Simulation summary

At the r2SCAN+rVV10 level, ZrO2 with the antipolar Pbca structure (0% biaxial strain relative to the polar phase's (011) plane, lowest-energy orientation for this phase) shows a volume per cation site of 33.73 Å³ and a mean in-plane stress (positive if tensile) of 0.9 GPa.
At the r2SCAN+rVV10 level, Hf0.5Zr0.5O2 (Pca2₁) doped with Sn at 6.25% of the cation sublattice ((111) epitaxial film, biaxial strain of 0%, alloy modelled by one Hf15Zr15Sn2O64 SQS, spatially uniform switching where the spacer layers turn polar and the polar layers turn into spacers) (remark: another path to the same state is lower) shows a volume per cation site (at the transition state) of 35.07 Å³ and a calculated band gap (at the transition state) of 4.7 eV.
According to r2SCAN+rVV10, wz-AlN:Be,Zr with 4.17% Be and 4.17% Zr as percentages of all cation sites (unstressed, one Al44Be2Zr2N48 SQS, uniform polarity inversion across the flat-layer hexagonal state) has a volume per cation site (at the transition state) of 19.77 Å³, a c/a ratio (at the transition state) of 1.290 and a calculated band gap (at the transition state) of 3.1 eV.
According to r2SCAN+rVV10, rock salt GaN with Mg on 4.17% of the cation sites and Ta on 2.08% of the cation sites (stress-free, one quasi-random Ga45Mg2TaN48 cell) has a volume per cation site of 18.81 Å³.
According to r2SCAN+rVV10, wurtzite AlN with Zn on 16.7% of the cation sites and Si on 16.7% of the cation sites ((0001) film at +2% biaxial strain, one quasi-random Al32Zn8Si8N48 cell, uniform polarization reversal through the layered hexagonal structure) has a volume per cation site (at the transition state) of 19.10 Å³, a c/a ratio (at the transition state) of 1.398 and a calculated band gap (at the transition state) of 2.9 eV.
At the r2SCAN+rVV10 level, Hf0.5Zr0.5O2 + 6.25 at.% Ca (cation basis), orthorhombic Pbca, antipolar, with 3.12% of O sites empty to balance the dopant charge (εxx = εyy = 0% referred to the polar phase's (111) plane, this phase's own lowest-energy orientation, one SQS realization, Hf15Zr15Ca2O62) shows a volume per cation site of 33.72 Å³ and a mean in-plane stress (positive if tensile) of 0.9 GPa.
At the r2SCAN+rVV10 level, wurtzite GaN with Sr on 25% of the cation sites and Hf on 25% of the cation sites (stress-free, one quasi-random Ga24Sr12Hf12N48 cell, lowest unconstrained path found for polarization reversal in 48 formula units) (remark: the saddle is unconfirmed) shows a volume per cation site (at the transition state) of 28.43 Å³, a c/a ratio (at the transition state) of 1.528 and a calculated band gap (at the transition state) of 1.4 eV.
At the r2SCAN+rVV10 level, polar orthorhombic (Pca21) HfO2 with Ca on 6.25% of the cation sites and compensating vacancies on 3.12% of the O sites ((111) film at 0% biaxial strain, one quasi-random Hf30Ca2O62 cell, lowest unconstrained path found for polarization reversal in 32 formula units) shows a volume per cation site (at the transition state) of 33.31 Å³ and a calculated band gap (at the transition state) of 4.0 eV.
At the r2SCAN+rVV10 level, polar orthorhombic (Pca21) Hf0.5Zr0.5O2 (clamped to the polar phase's (101) plane at 0% biaxial strain, in its own lowest orientation, one quasi-random Hf16Zr16O64 cell) shows a volume per cation site of 33.49 Å³ and a mean in-plane stress (positive if tensile) of -0.1 GPa.
According to r2SCAN+rVV10, polar orthorhombic (Pca21) Hf0.5Zr0.5O2 with Sr on 3.12% of the cation sites and compensating vacancies on 1.56% of the O sites ((001) thin film, in-plane biaxial strain +1%, one Zr16Hf15SrO63 quasirandom supercell, homogeneous ferroelectric switching along the Pbcm path in which O²⁻ penetrates the cation planes) has a volume per cation site (at the transition state) of 33.31 Å³ and a calculated band gap (at the transition state) of 3.7 eV.
According to r2SCAN+rVV10, planar-constrained hexagonal h-Al0.67Sc0.33N with 4.17% of the cations replaced by Zn and 4.17% by Hf (zero stress, one Al28Sc16Hf2Zn2N48 special quasirandom structure (SQS)) has a volume per cation site of 22.33 Å³ and a c/a ratio of 1.253.
At the r2SCAN+rVV10 level, polar orthorhombic (Pca21) HfO2 with Nd on 6.25% of the cation sites and compensating vacancies on 1.56% of the O sites (clamped to the polar phase's (111) plane at +2% biaxial strain, in its own lowest orientation, one quasi-random Hf30Nd2O63 cell) shows a volume per cation site of 34.44 Å³ and a mean in-plane stress (positive if tensile) of 6.4 GPa.